First-principles data

P_{Se} in Zn₄SeS₃ (P4̄3m) (chemically ordered alloy) was studied in DD-RSH-CAM, where its nearest-neighbour P–Zn distance, charge state -1 equals 2.29 Å and its distance of the P atom from the lattice site, charge -1 equals 0.01 Å.